Simulation summary

HSE06 run on SiO₂/4H-SiC(112̄0) structure after nitridation, C atom (bonded to 1 H at 1.08 Å and 3 Si at 1.85 to 1.89 Å; bonded to the added H; 2.2 Å into the 4H-SiC from the interface) at a Si vacancy with added 4 H (charge 0; 1.9 Å into the 4H-SiC from the interface) in a stack (remark: one small model of the interface) finished: net charge on C from ground-state IAO population analysis = -1.02 e